H2O on Mo(321) with 10.8 preadsorbed F atoms per nm², surface cell area 1.11 nm² | rev-vdW-DF2 | intramolecular O–H bond length of the adsorbed species 0.97 angstrom